Simulation summary

## isolated neutral Ni–W atom pair, lowest-lying electronic state obtained
scalar-relativistic r2SCAN results
gap from the lowest to the next electron configuration found with the atoms 1.1 Å apart: 0.44 eV
gap from the lowest to the next electron configuration found with the atoms 1.2 Å apart: 0.22 eV
gap from the lowest to the next electron configuration found with the atoms 1.3 Å apart: 0.03 eV
gap from the lowest to the next electron configuration found with the atoms 1.4 Å apart: 0.13 eV
gap from the lowest to the next electron configuration found with the atoms 1.5 Å apart: 0.27 eV
gap from the lowest to the next electron configuration found with the atoms 1.6 Å apart: 0.36 eV

## reaction cyclo[C(CH3)CH2CH2CHCH]* → MeCpH* + H* on Rh(111), MeCpH: 1-methylcyclopentadiene
RPBE//rev-vdW-DF2 results
remark: the saddle is mainly another motion than the bond's breaking
forward barrier E_a,fwd, referenced to the adsorbed reactant: 0.40 eV

## isolated neutral W–Tl atom pair, lowest-energy state found, with respect to the isolated atoms
scalar-relativistic Hartree-Fock results
remark: not checked against measurements
energy relative to the separated atoms at R = 0.45 Å: 7887.6 eV
energy relative to the separated atoms at R = 0.5 Å: 5497.9 eV
energy relative to the separated atoms at R = 0.6 Å: 2824.5 eV
energy relative to the separated atoms at R = 0.7 Å: 1570.8 eV
energy relative to the separated atoms at R = 0.8 Å: 914.1 eV
energy relative to the separated atoms at R = 0.9 Å: 551.4 eV

## the reaction cyclo[C(C(CH)(CH3))CHCHC(CH2)CHCH]* + O* → cyclo[C(C(C)(CH3))CHCHC(CH2)CHCH]* + OH* on Ru(0001)
harmonic transition-state theory on RPBE//rev-vdW-DF2 results
common logarithm of the rate constant of the forward reaction in s⁻¹ per site, at 200 °C and unit coverages: -0.2
common logarithm of the rate constant of the forward reaction in s⁻¹ per site, at 300 °C and unit coverages: 2.1
common logarithm of the rate constant of the forward reaction in s⁻¹ per site, at 400 °C and unit coverages: 3.8
300 °C reverse rate constant per site at unit coverages, log10(k/s⁻¹): 4.5

## hydroxyl-covered (0001) face of alpha-Al2O3 bearing 15.3 bridged OH groups per square nanometre, Si atom (bonded to 2 H and 2 Cl, and to O of the surface) of intact adsorbed SiH2Cl2, θ = 0.73 nm⁻²
HSE06 ΔSCF on r2SCAN+rVV10 geometries results
remark: its lab check passed, but had no case like this; a bond of the surface opens
Si 2p3/2 core-electron binding energy (CEBE) from the adsorbate-free substrate's vacuum level on a scale anchored to one measured line: 106.41 eV

## ZnTe (F-43m), P on Zn's site
r2SCAN+rVV10 with HSE06 band edges results
remark: spin-orbit coupling matters here, and is left out; a charge may not be stable
(-/0) CTL above the VBM: 1.67 eV
(-/0) CTL below the CBM: 0.66 eV
(2-/-) CTL above the VBM: 1.70 eV
(2-/-) CTL below the CBM: 0.63 eV
measured: ZnTe (F-43m): defect level above the valence band = 63.5 meV (for P, acceptor)

## LaNi2AsN (Cmcm), r2SCAN structure, axes a < c < b
LAK results
a-axis ρ₀λ figure of merit in the constant-mean-free-path approximation: 12.9 ×10⁻¹⁶ Ω m²
ρλ along the b axis at constant λ: 19.7 ×10⁻¹⁶ Ω m²
(ρ₀λ)_c, constant mean free path: 13.4 ×10⁻¹⁶ Ω m²
constant-mean-free-path ρλ (harmonic mean over the three principal axes): 14.8 ×10⁻¹⁶ Ω m²

## o-Hf0.5Zr0.5O2(100) on a-SiO2, Hf atom (bonded to 7 O at 2.02 to 2.25 Å; 6.4 Å into the orthorhombic Hf0.5Zr0.5O2 from the interface) in a stack
r2SCAN ΔSCF on HSE06 geometries results
remark: atoms' shifts narrowly missed their lab check; one small model of the interface; the alloy is an ordered stand-in; the frozen core made Hf's shifts 21% too large in test molecules
Hf 4f core-level shift (CLS) from the average BE inside the orthorhombic Hf0.5Zr0.5O2 layer: -0.01 eV

## clean W(110) surface, surface W atom (bonded to 10 W, and to Cl of the adsorbate; level with the adsorbate-free surface's top heavy atom; one of 6 alike) beside reacted Cl2 (split into 2 × Cl (on W)), θ = 0.88 nm⁻²
PBEsol ΔSCF on r2SCAN+rVV10 geometries results
remark: its lab check passed, but had no case like this; other products may be lower
BE(W 4f7/2) relative to the Fermi edge with single-line experimental calibration: 31.27 eV
W 4f7/2 CLS relative to the substrate component: -0.12 eV

## gas-phase reaction SnH3Br → SnH2Br + H
PBE0-D3(BJ) results
DH_298 (bond dissociation enthalpy): 296.2 kJ/mol
reaction entropy at 298 K and 1 bar: 125 J/(mol K)

## one N atom replacing one O atom in a-InGaZnO4 at a reduced density of 5.24 g/cm³, E_F at the conduction band edge, referenced to half the total energies of N2 and O2
HISS results
remark: a learned potential made the glass; not checked against measurements, and a related check on crystals missed
standard deviation of the site-dependent formation energy for the charge state q = +1: 0.46 eV
standard deviation of the site-dependent formation energy for the charge state q = -1: 0.38 eV

## Si0.5Ge0.5(100)-(2×1), with one Cl on each dimer atom, recoil ejection of Cl from the surface, kick 50° from the outward normal at a random open azimuth to the Cl atom, which has 1 Cl-Ge bond to the surface and is outermost, 1.22 nm² cell at 0 K, one trajectory after a recoil of 5.251 eV
r2SCAN molecular dynamics results
ΔE_pot(t = 16.89 fs): 0.82 eV
ΔE_pot(t = 39.75 fs): 2.59 eV
ΔE_pot(t = 69.73 fs): 3.34 eV
ΔE_pot(t = 102.16 fs): 3.60 eV

## alpha-quartz SiO2 (P3221), Mg on Si's site next to P on Si's site, charge 0, spin 1/2, about C1 symmetry
r2SCAN on HSE06 geometries results
remark: HSE06, which gave the structure, may spread the hole too far
combined contribution of all magnesium atoms to the net spin magnetisation: -0.01 electrons
combined contribution of all oxygen atoms to the net spin magnetisation: 1.02 electrons
combined contribution of all phosphorus atoms to the net spin magnetisation: 0.00 electrons
combined contribution of all silicon atoms to the net spin magnetisation: -0.01 electrons

## the gas-phase reaction SiCl3(CH2CH2CH3) + Si(OH)(OSiH3)3 → SiCl2(OH)(CH2CH2CH3) + SiCl(OSiH3)3, second reactant: a molecular model of a lone silanol; surface modeled: silica
ωB97M-V//ωB97X-D3(BJ) results
ratio of the Eckart tunneling-corrected to the uncorrected rate constant for the highest TS at 100 °C: 1
ratio of the Eckart tunneling-corrected to the uncorrected rate constant for the highest TS at 200 °C: 1
ratio of the Eckart tunneling-corrected to the uncorrected rate constant for the highest TS at 300 °C: 1
ratio of the Eckart tunneling-corrected to the uncorrected rate constant for the highest TS at 400 °C: 1

## isolated neutral Ca–Ta atom pair, lowest-energy state found, with respect to the isolated atoms
scalar-relativistic CCSD(T) results
remark: not checked against measurements
energy relative to the separated atoms at R = 0.9 Å: 225.0 eV

## protolytic elimination of HBr from BBr3 + HI to form BBr2I in the gas phase
ωB97M-V//ωB97X-D3(BJ) results
remark: this method missed its lab check on activation energies
enthalpy of activation at 298 K (singlet pathway, from separated reactants): 96.2 kJ/mol

## gaseous RhF2Cl, name: chlorodifluororhodium
CCSD(T)//ωB97X-D3(BJ) results
remark: not checked against measurements
ionization energy without geometry relaxation: 11.02 eV
adiabatic ionization energy: 10.95 eV
electron affinity (vertical): 3.31 eV

## gaseous Zr(SH)2, name: bis(sulfanyl)zirconium
B2GP-PLYP-D3(BJ)//ωB97X-D3(BJ) results
remark: not checked against measurements
vertical detachment energy of the anion: 1.52 eV

## gas-phase ion-pair formation e⁻ + PH2Me → PH2⁻ + CH3⁺ + e⁻
PBE0-D3(BJ)//ωB97X-D3(BJ) results
remark: not checked against measurements
E_th (thermochemical, 0 K): 11.81 eV

## Al on Ga's site with added H near the interface of amorphous Al2O3 on amorphous InGa3Zn2O8, 2.1 Å into the amorphous InGa3Zn2O8 from interface 1
hybrid DFT (HSE06) results
remark: one site in one model
net spin moment of the cell at charge +1: 0.00 Bohr magnetons

## O vacancy with added H near the interface of SiO2 on 4H-SiC(11-20), a-SiO2 side of interface 1, d = 0.6 Å
DFT (r2SCAN) results
remark: one site in one model; the passivant doesn't stay bonded at the defect; not checked against measurements
passivation energy (negative if exothermic) relative to molecular H2, for E_F at the 4H-SiC mid-gap: 0.16 eV

## ScAl7N8 (Cm), La on Al's site, an ordered alloy, on the 2a site with 4 N neighbours at a mean 1.91 Å
DFT (r2SCAN) results
QTAIM charge of the La atom with the defect in the 0 charge state: 1.81 e
QTAIM charge of the La atom with the defect in the -1 charge state: 1.64 e

## amorphous indium gallium zinc oxide with an atomic ratio of In:Ga:Zn = 5:1:6, O atom (bonded to 3 In and 1 Zn; 3.84 Å from the defect) at an O vacancy holding one H (charge -1; as H on metal; the missing O was bonded to 1 In, 1 Ga and 2 Zn; nearest metals Zn at 1.9 Å, Ga at 1.9 Å, In at 2.2 Å, Zn at 2.3 Å and Zn at 3.4 Å)
DFT (r2SCAN) results
remark: not checked against measurements; a learned potential made the glass; it may ionize in a larger cell; metals trap two of the electrons, and in HSE06 such forms are almost never as stable as charge +1; without the cell's charged background, about 0.2 eV higher per unit of positive charge; with the core hole its sign may differ
initial-state oxygen 1s core-electron binding energy minus its mean value in the film without defects: -0.09 eV
ΔE_B(O 1s, initial state) with respect to the same site in the defect-free cell: 0.04 eV

## splitting of adsorbed CHNH into adsorbed CNH and one hydrogen adatom on the silicon-terminated (210) face of HfSi (axis lengths b < c < a)
rev-vdW-DF2 results
carbon-hydrogen distance in the activated complex (bond being broken): 1.50 Å
TS imaginary mode frequency with a frozen slab (absolute value): 905 cm-1
Q_ads^TS (Bader, net): -1.11 e
ZPE correction to the forward barrier: -0.19 eV

## the gas-phase dissociative electron attachment e⁻ + HfCl(NMe2)3 → Hf(NMe2)3⁻ + Cl
B2GP-PLYP-D3(BJ)//ωB97X-D3(BJ) results
remark: not checked against measurements
E_th (thermochemical, 0 K): 5.51 eV

## gaseous RuS⁺, sextet, cation of: ruthenium monosulfide
ωB97X-D3(BJ) results
remark: a ground state's spin is unsure
zero point energy (ZPE): 0.030 eV
vibrational frequency (harmonic): 476 cm-1

## saddle point for the gas-phase SiF4 + Zn(C2H5)2 → SiF3CH2CH3 + Zn(C2H5)F ligand-exchange reaction, singlet reaction channel
ωB97X-D3(BJ) results
breaking silicon–fluorine bond distance: 1.66 Å
Mayer bond order of the breaking Si–F bond: 0.92
breaking zinc–carbon bond distance: 2.14 Å
Mayer bond order of the breaking Zn–C bond: 0.46
incipient Si–C bond distance: 2.12 Å
MBO of the forming Si–C bond: 0.71

## F dopant at the O site of amorphous In-Ga-O with cation ratio In:Ga = 1:2, in place of an O atom that was bonded to two Ga (1.89, 2.10 Å) and two In (2.21, 2.24 Å)
hybrid DFT (HSE06) results
remark: a learned potential made the glass; not checked against measurements; one site in one model
reaction energy for filling the oxygen vacancy with ½F2 (charge state 0 → +1, Fermi level at the CBM, negative if favorable): -4.64 eV
reaction energy for filling the oxygen vacancy with ½F2 (charge state +2 → +1, Fermi level at the CBM, negative if favorable): -4.31 eV

## gas-phase ion-pair formation e⁻ + BH(OEt) → B(OEt)⁺ + H⁻ + e⁻
r2SCAN-D4//ωB97X-D3(BJ) results
remark: not checked against measurements
E_th (thermochemical, 0 K): 10.40 eV

## indium aluminum arsenide In3AlAs4 (P-43m), La substituting for In (LaIn), ordered structure, atoms exchanged with the bulk elements
r2SCAN+rVV10 with HSE06 band edges results
remark: not checked against measurements
ΔH_f (E_F = E_VBM + E_g/2): -0.81 eV
favoured charge state with the Fermi energy at the middle of the band gap: 0.00 e

## Cu (Fm-3m), under a constant hydrostatic pressure of 4 GPa, in tension along [111], other stresses relaxed, stress and strain counted from the hydrostatic state
DFT (r2SCAN) results
remark: past the first instability in r2SCAN
transverse strain along [1-10] at 12.5% tensile strain: -2.2 %
transverse strain along [1-10] at 15% tensile strain: -2.5 %
transverse strain along [1-10] at 17.5% tensile strain: -2.7 %
transverse strain along [1-10] at 18.1% tensile strain: -2.8 %
transverse strain along [1-10] at 18.8% tensile strain: -2.8 %
transverse strain along [1-10] at 20% tensile strain: -2.9 %

## B-doped wurtzite Al0.75Sc0.25N with B on 12.5% of cation sites, cell and ions relaxed to zero stress, single Al30Sc12B6N48 SQS cell
DFT (r2SCAN) results
piezoelectrically stiffened longitudinal sound velocity along the c axis: 9.34 km s⁻¹